First-principles data

Crystal & Symmetry & System & Theory & Remark & Result \\
\hline
Co8(TeO4)(SO4)7 & Cmm2 & - & HSE06 & the magnetic order is undecided & net magnetic moment μ 0.0 Bohr magnetons per atom \\
La2NS & I4/mcm & - & r2SCAN & - & atomic volume 22 Å^3/atom \\
ThHf2N2 & R-3m & - & r2SCAN & - & net magnetic moment μ 0.0 Bohr magnetons per atom \\
Li11RhMo6O24(1-10) & P1 & - & r2SCAN & - & surface energy 0.5 J/m² \\
Ti4MoN5 & I4/mmm & - & r2SCAN & - & formation energy -1.6 eV/atom \\
CoPd(041) & Cmcm & - & RPBE & - & electron work function 4.6 eV \\
RbNa2Al4Ti6N13 & P-3m1 & - & r2SCAN & - & formation energy -1.5 eV/atom \\
AsTe3 & P321 & - & r2SCAN+rVV10 & - & formation energy 0.1 eV/atom \\
BaRh2Bi2 & P2_1/m & - & r2SCAN+rVV10 & - & formation energy -0.5 eV/atom \\
CuAl3O6 & Pna21 & neutral O vacancy & r2SCAN & - & vacancy-induced change in total magnetic moment 2 Bohr magnetons \\
Ba4SrNiBi2 & Pbam & - & r2SCAN+rVV10 & - & atomic volume 39 Å^3/atom \\
ZrNb2O7 & C2/c & - & r2SCAN & - & net magnetic moment μ 0.0 Bohr magnetons per atom \\